First-principles data

Within WC, Ba1 O8 Pb1 Sr1 V2 (space group R3m, rhombohedral) (remark: doubtful: it includes the strain energy of another functional's geometry) is found to have an energy of mixing from Ba2SrV2O8 and SrPb2V2O8 in the R-3m structure of 5.133 meV/atom.